| formula | symmetry | case | theory | remark | ΔEf [eV] |
|---|---|---|---|---|---|
| Cs2SrPb2Se4 | C2/m | neutral point defect Cs(i), 27-atom simulation cell, with respect to the elemental phases | optB88-vdW | doubtful: it includes the strain energy of another functional's geometry | 0.8 |
| Zr2NbPt9 | P4/mmm | neutral Nb-on-Pt antisite (site 2 of 4), 24-atom cell, from the pure elements | PET-OMat-S (machine-learned potential) | - | 1.8 |
| Mg2Y3Sc | P4/mmm | neutral point defect Y(Sc), 54-atom simulation cell, with respect to the elemental phases | HSE06 | doubtful: it includes the strain energy of another functional's geometry | 0.1 |
| CaZr3N4 | P63/mmc | neutral point defect V(Ca), 48-atom simulation cell, with respect to the elemental phases | r²SCAN | - | 2.4 |
| W9NiSi6 | C2 | neutral point defect Si(W) (15-fold site), 32-atom simulation cell, with respect to the elemental phases | PBEsol | - | 1.1 |
| Mg2GaAl3O8 | R3m | neutral point defect Mg(Al), 56-atom simulation cell, with respect to the elemental phases | r2SCAN+D3(BJ)-ATM | doubtful: the cell isn't fully relaxed | 3.9 |
| AgCu2SbSe4 | I-42m | neutral point defect Sb(Se), 32-atom simulation cell, with respect to the elemental phases | PBEsol | - | 0.7 |
| thallium(I) iodate (TlIO3) | R3m | neutral point defect V(Tl), 45-atom simulation cell, with respect to the elemental phases | HSE06 | doubtful: it includes the strain energy of another functional's geometry | 3.0 |
| Ti2PtAl3 | P63/mmc | neutral Ti-on-Al antisite, 36-atom cell, from the pure elements | BEEF-vdW | doubtful: it includes the strain energy of another functional's geometry | 0.8 |
| ScAg2GaS4 | I-4 | neutral point defect Ag(i), 32-atom simulation cell, with respect to the elemental phases | PBEsol | - | 1.8 |
| InGa4NAs4 | R3m | neutral Ga vacancy (site 1 of 4), 40-atom cell, from the pure elements | SCAN+rVV10 | doubtful: it includes the strain energy of another functional's geometry | 3.1 |
| Au2AgTe4 | C2/c | neutral point defect N(i), 28-atom simulation cell, with respect to the elemental phases | optPBE-vdW | doubtful: it includes the strain energy of another functional's geometry | 2.2 |
| Ta8Pt | I4/mmm | neutral H interstitial, 27-atom cell, Ta-rich | TM | doubtful: it includes the strain energy of another functional's geometry | -0.3 |
| HfNb5C4 | P-1 | neutral point defect Nb(i), 30-atom simulation cell, with respect to the elemental phases | r²SCAN | - | 5.2 |
| Zr3S4Se2 | P-3m1 | neutral point defect V(S) (site 1 of 2), 36-atom simulation cell, with respect to the elemental phases | LDA | doubtful: it includes the strain energy of another functional's geometry | 4.1 |
| LaNiSb2 | P4/nmm | neutral Sb-on-Ni antisite, 32-atom cell, from the pure elements | r²SCAN | - | 2.3 |
| SrZnB2O5 | C2 | neutral point defect Ar(i), 27-atom simulation cell, with respect to the elemental phases | HSE06 | doubtful: it includes the strain energy of another functional's geometry | 3.2 |
| Mn2Cr3GaS8 | R-3m | neutral Cr-on-S antisite (next to 2 Cr, 1 Ga and 1 Mn), 28-atom cell, from the pure elements | PBEsol | - | 4.1 |
| PtInF6 | P-1 | neutral point defect V(Pt), 32-atom simulation cell, with respect to the elemental phases | PBEsol | - | -0.6 |
| HfFeCo4 | F-43m | neutral point defect Fe(Hf), 24-atom simulation cell, with respect to the elemental phases | PET-OMat-S (machine-learned potential) | - | 1.7 |
| Y2SSeH2 | P-3m1 | neutral H vacancy, 54-atom cell, from the pure elements | r²SCAN | - | 1.0 |
| Ti2V2GeSi | P4mm | neutral point defect Vac(Ti) (next to 1 Ge and 4 Si), 24-atom simulation cell, with respect to the elemental phases | HSE06 | doubtful: it includes the strain energy of another functional's geometry | 4.4 |
| Ta3WCu4Al4 | Cm | neutral point defect V(Ta) (next to 7 Al, 5 Cu and 4 Ta), 36-atom simulation cell, with respect to the elemental phases | LDA | doubtful: it includes the strain energy of another functional's geometry | 3.6 |
| NbMo3C2N2 | P-6m2 | neutral point defect V(C), 32-atom simulation cell, with respect to the elemental phases | MACE-MPA-0 (machine-learned potential) | - | 0.6 |
| In7P2As4Sb | P1 | neutral As vacancy (site 3 of 4), 42-atom cell, from the pure elements | HSE06 | doubtful: it includes the strain energy of another functional's geometry | 3.3 |
| Ga6PAs2Sb3 | P3m1 | neutral point defect Sb(As) (site 1 of 2), 36-atom simulation cell, with respect to the elemental phases | PBEsol | - | 0.3 |
| Zr4PtCu | P4/mmm | neutral point defect V(Cu), 24-atom simulation cell, with respect to the elemental phases | r²SCAN | - | 1.2 |
| Fe2SnBiO6 | R3 | neutral point defect V(Fe) (3-fold site), 40-atom simulation cell, with respect to the elemental phases | PBEsol | not the ground state | 0.6 |
| Cu2Sb2Se5 | - | neutral point defect V(Sb) in a sheet, 36-atom simulation cell, with respect to the elemental phases | r²SCAN | - | 1.1 |
| HfZrPtS6 | P3m1 | neutral point defect V(S) (site 6 of 6), 36-atom simulation cell, with respect to the elemental phases | PET-OMat-S+D3(BJ) (machine-learned potential) | - | 3.7 |
| InAl3P2Sb2 | Cmm2 | neutral point defect Sb(In), 32-atom simulation cell, with respect to the elemental phases | PBEsol | - | 1.3 |
| LiYW2O8 | P2/c | neutral W-on-Y antisite, 48-atom cell, from the pure elements | HSE06 | doubtful: it includes the strain energy of another functional's geometry | 7.4 |